First-principles data

## a-InGaZnO$_4$ (cooling rate 270 K/ps), Zn atom (neighbours O at 1.93, 1.97, 1.98 and 2.04 Å; nearest metal Ga at 2.88 Å), defect-free, quenched sample 5
HSE06 ΔSCF on r²SCAN geometries results
remark: not checked against measurements; a learned potential made the glass
Zn 2p XPS binding energy shift vs. the mean over Zn atoms in the defect-free film: 0.57 eV